Simulation summary

Q: What does GGA-PBEsol give for a neutral single vacancy in c-silicon (supercell of 32 atoms) (remark: doubtful: the moment doesn't fit the electron count, so bands are partly filled on this k-mesh)?
A: The total magnetic moment per cell is 0.667 μB and the max. atomic spin moment m_s is 0.038 μB.

Q: What does r²SCAN give for cubic Th4As3P (Im-3m)?
A: The Debye temperature from elastic constants is 219.5 K.

Task: estimate the GGA-PBEsol result for the trigonal SnSi2Ge3 (11-20) surface (P3m1) (H-terminated 8.2 Å slab).
Answer: VBM depth below vacuum 4.25 eV

Task: estimate the r²SCAN result for trigonal Ge2Sc2Te5 (P-3m1).
Answer: computed band-gap energy 0.80 eV